First-principles data

When Y12Co5Ag (Immm) is calculated with r²SCAN, the mean Bader charge (Co) is -2.04 e and the mean Bader charge (Ag) is -2.23 e.
When Ti2CoNiPt2Al2 (P-4m2) is calculated with r²SCAN, the largest spin moment within a sphere is 1.69 μB.
When RbH2I3O9 (P1) is calculated with r²SCAN, the electrons per atom (filled shells, O 2p) is 4.9 and the band centre from the valence band top (filled shells, O 2p) is -2.28 eV.
When YMn7O12 (Im-3) is calculated with r2SCAN+U, the wavelength (dip in reflectance) is 620 nm and the reflectance (dip in reflectance) is 5 %.
We ran r2SCAN+rVV10 on Cs2CaI3Br (Immm) and found that its formation energy is -1.93 eV per atom.
When Y2Ru5SiB2 (P4/mbm) is calculated with r²SCAN, the interband ε2 (3 eV) is 15 and the interband ε2 (5 eV) is 11.
We ran r²SCAN on SrMg2IrGa (P4/mmm) and found that its states at the Fermi level per eV per atom of its element (Sr 4d) is 0.67, its states at the Fermi level per eV per atom of its element (Ir 5d) is 0.28, its states at the Fermi level per eV per atom of its element (Ga 4s) is 0.005 and its states at the Fermi level per eV per atom of its element (Ga 4p) is 0.26.
When Rh2TaGe (I4/mmm) is calculated with r²SCAN, the plasma frequency is 4.35 eV, the rms Fermi velocity is 4.53 ×10⁵ m/s, the resistivity times mean free path is 12.6 ×10⁻¹⁶ Ω m², the lowest plasma frequency is 4.17 eV, the highest plasma frequency is 4.69 eV and the resistivity times mean free path along best axis is 12.2 ×10⁻¹⁶ Ω m².
When Y12Ni6In (Im-3) is calculated with r²SCAN, the magnetisation is 0.048 T and the spin polarisation at Fermi level is -6 %.
When MgMn2V4O12 (C2) is calculated with r2SCAN+U, the distance to the next valence band of its spin is 0.10 eV.
We ran r²SCAN on Ni6SnS2 (I4mm) and found that its electrons per atom (filled shells, S 3p) is 4.6 and its band centre from the Fermi level (filled shells, S 3p) is -5.59 eV.
When La4B4Br5 (C2/m) is calculated with r2SCAN+rVV10, the electrons per atom (filled shells, La 5d) is 1.8, the band centre from the Fermi level (filled shells, La 5d) is -3.66 eV, the electrons per atom (filled shells, La 4f) is 0.2, the band centre from the Fermi level (filled shells, La 4f) is -2.91 eV, the electrons per atom (filled shells, B 2p) is 2.4 and the band centre from the Fermi level (filled shells, B 2p) is -3.78 eV.
When BaAgAl2 (R-3m) is calculated with r²SCAN, the colour CIELAB (L*) is 71, the colour CIELAB (a*) is -3, the colour CIELAB (b*) is 2 and the colour CIELAB (C*) is 3.
When Ir5AuZn6 (Immm) is calculated with r²SCAN, the electrons per atom (filled shells, Ir 5d) is 8.5, the band centre from the Fermi level (filled shells, Ir 5d) is -2.27 eV, the electrons per atom (filled shells, Au 5d) is 9.7, the band centre from the Fermi level (filled shells, Au 5d) is -5.18 eV, the electrons per atom (filled shells, Zn 3d) is 10 and the band centre from the Fermi level (filled shells, Zn 3d) is -6.94 eV.
We ran r2SCAN+rVV10 shifted to the HSE06 gap on K3PmY2S6 (C2/m) and found that its refractive index at long wavelengths is 2.15, its electronic permittivity is 4.63, its refractive index at 589 nm is 2.25, its birefringence at long wavelengths is 0.102, its birefringence at 589 nm is 0.128 and its Abbe number is 15.
We ran r²SCAN on Li2CdUSe4 (P2/m) and found that its other spins edge below the valence band top is 0.87 eV and its other spins edge above the conduction band bottom is 0.88 eV.
We ran r2SCAN+rVV10 on BaCa2Te3 (P-3m1) and found that its elastic constant (C11) is 65.9 GPa, its elastic constant (C12) is 20.2 GPa, its elastic constant (C13) is 27.0 GPa, its elastic constant (C33) is 62.9 GPa, its elastic constant (C44) is 31.2 GPa and its elastic constant (C14) is 9.8 GPa.
We ran r²SCAN on Cs2Mo5O16 (C2/c) and found that its electron mass (at 2° from c) is 5.2 m_e and its electron mass (along b) is 8.1 m_e.
When ZrNb2Mn3 (P4/mmm) is calculated with r²SCAN, the magnetic moment is 0.79 μB per atom.
We ran r²SCAN on Sc2ZrCo (Cmcm) and found that its shear modulus is 30.4 GPa, its Young's modulus is 80.9 GPa, its Poisson ratio is 0.33, its density is 4.95 g/cm³, its hydrostatic bulk modulus is 78.0 GPa and its universal anisotropy index is 1.1.
When LiTiO2 (P-1) is calculated with r2SCAN+U, the log moment slope with log volume is 0.38 and the hydrostatic bulk modulus is 113 GPa.
When YbNiCu4 (F-43m) is calculated with r²SCAN, the plasma frequency is 3.70 eV, the rms Fermi velocity is 3.58 ×10⁵ m/s and the resistivity times mean free path is 13.5 ×10⁻¹⁶ Ω m².
When Ag3HfF7 (Cm) is calculated with r²SCAN, the electron mass (at 4° from the normal to the bc plane) is 0.56 m_e, the electron mass (along b) is 0.70 m_e and the electron mass (at 4° from c) is 0.78 m_e.
When C11H14Cl2O (P21) is calculated with r2SCAN+rVV10, the hole mass (at 4° from [101]) is 5.6 m_e and the hole mass (along b) is 28 m_e.